First-principles data

- trigonal CrMnCsF6 (P312, #149), neutral Mn self-interstitial (Mn_{i}), 27-site supercell, all Δμ = 0 relative to the elemental phases: vdW-DF-C09 (remark: doubtful: it includes the strain energy of another functional's geometry) formation energy 2.79 eV
- Ta3V4Sn (P4/mmm), neutral V-on-Ta antisite (site 1 of 3), 32-atom cell: MS-B86bl density of states within about 0.4 eV of the Fermi level 1.148 states/eV per atom
- rhombohedral Ga4Rh2IrSr (R-3m, #166), substitutional Na on the Sr site (Na_{Sr}), site fraction 1/4: PBEsol density of states within about 0.4 eV of the Fermi level 0.371 states/eV per atom
- monoclinic B3PAsSb (Cm, #8): r2SCAN volume 14.3 Å³ per atom
- tetragonal Rh8Cr (I4/mmm, #139): rev-vdW-DF2 (remark: doubtful: it includes the strain energy of another functional's geometry) formation energy -0.06 eV per atom
- orthorhombic TiZr2GeO8 (Imm2, #44): LDA (remark: doubtful: it includes the strain energy of another functional's geometry) formation energy -3.15 eV per atom
- tetragonal Pd6MnHf (P4/mmm, #123), neutral Pd antisite on the Mn site (Pd_{Mn}), 32-atom supercell: r2SCAN mean outward shift of the defect site's first shell of neighbours 0.009 Å, largest shift of a host atom 0.011 Å
- InAl2NP2 (Imm2), (100) surface, 7.5 Å film: HSE12s calculated band gap 2.47 eV
- monoclinic La2PSe (C2/c, #15): PBEsol density of states within about 0.4 eV of the Fermi level 0.401 states/eV per atom
- tetragonal TiSiO4 (titanium orthosilicate) (I4_1md, #109): TASK hole mass (harmonic mean over directions) 1.463 m_e
- FeCo7 (Fm-3m), neutral Fe-on-Co antisite (next to 12 Co), 32-atom cell, Fe-rich: TM (remark: doubtful: it includes the strain energy of another functional's geometry) formation energy 0.00 eV
- tetragonal Ga5Mn2 (100) (P4/mbm, #127), 8.7 Å thick: r2SCAN work function 4.16 eV
- tetragonal USiO4 (uranium orthosilicate) (I4_1/a, #88): PBEsol+SOC (remark: doubtful) density of states within about 0.4 eV of the Fermi level 0.857 states/eV per atom
- hexagonal Co6TaSi6 (10-11) (P6/mmm, #191), 3.6 Å thick: r2SCAN+rVV10 surface energy 2.44 J/m²
- rhombohedral MnPbNa2Cl6 (R3, #146), neutral vacancy on the Na sublattice (V_{Na}) (site 1 of 2), 30-site supercell, all Δμ = 0 relative to the elemental phases: r2SCAN+rVV10 formation energy 3.95 eV
- orthorhombic InPd2Ni2Gd (Imm2, #44): PBEsol formation energy -0.54 eV per atom
- tetragonal Zn4Se2STe (I-42m, #121): Stillinger-Weber (force field) volume 23.5 Å³ per atom
- trigonal CuAgIrY3Mg3 (P3, #143), neutral Mg antisite on the Y site (Mg_{Y}), 27-site supercell, all Δμ = 0 relative to the elemental phases: PBEsol formation energy 0.80 eV
- CaIrGaAl (C2/m), (001) surface, 7.1 Å film: r2SCAN mean distance to the nearest neighbour 2.557 Å, distance between the film's outermost nuclei 6.043 Å, shortest distance between two atoms 2.431 Å
- cubic Co16Ir4AlTi3 (P-43m, #215): PBEsol+DMFT largest lasting moment of a d shell in the paramagnet 0.688 μB, largest instantaneous moment of a d shell 1.603 μB, mass enhancement of the quasiparticles 1.909
- rhombohedral HfSeHBr (R3m, #160): LDA (remark: doubtful: it includes the strain energy of another functional's geometry) formation energy -1.32 eV per atom
- tetragonal NaCsTe (100) (P4/nmm, #129), 5.2 Å thick: MVS ionization energy 3.19 eV
- hexagonal ordered Hf0.5Ti0.5N (11-20) (P6_3/mmc, #194), 4.6 Å thick: r2SCAN+SOC (remark: doubtful: it includes the strain energy of another functional's geometry) surface energy 2.76 J/m²
- rhombohedral CoAuS2 (10-10) (R-3m, #166), 3.8 Å thick: r2SCAN magnetic moment 0.35 μB per atom